Simulation summary

DFT-PBEsol predicts that ZrMoO5 (zirconium molybdenum oxide) in #15 has a mean electronic relative permittivity of 3.949 and a long-wavelength refractive index (mean over directions) of 1.987.

DFT-HSE06 predicts that a neutral Ti-site vacancy (VTi) in TiCoPtAl intermetallic in #160 (32 atoms per supercell) has a computed widest gap near the Fermi level of 0.367 eV and a computed gap between filled and empty levels of 0.000 eV.

v2-sregTM gives a Lu-on-W substitution (LuW) in hexagonal WC in #187 (site fraction 1/18) (remark: doubtful: the average over energy may be far from the value at the Fermi level itself, and can even change the other way) a density of states within about 0.4 eV of the Fermi level of 0.316 states/eV per atom.

DFT-HSE06 predicts that the (100) surface of YHOSe in #11 (15.4 Å thick film) has a distance between the film's outermost nuclei of 13.98 Å and a shortest distance between two atoms of 0.967 Å.

r²SCAN+SOC predicts that In substituting for Ge in Sr2Ir2GaGe in P4mm (1 in 4) has a density of states within about 0.4 eV of the Fermi level of 0.430 states/eV per atom.

MS0 gives a neutral Si antisite on the Sb site (Si(Sb)) in VSiSb in #129 (24 atoms per supercell) a density of states within about 0.4 eV of the Fermi level of 0.310 states/eV per atom.

HSE03 gives the (100) surface of IrIn intermetallic in #12 (12.0 Å thick film) a density of states within about 0.2 eV of the Fermi level of 0.444 states/eV per atom.

DFT-r2SCAN gives Sr2ZnReO6 (strontium zinc rhenium oxide) in #87 a density of states within about 0.4 eV of the Fermi level of 0.302 states/eV per atom, a spin polarisation near the Fermi level of 91.93 % and a largest spin moment on one atom of 0.802 μB.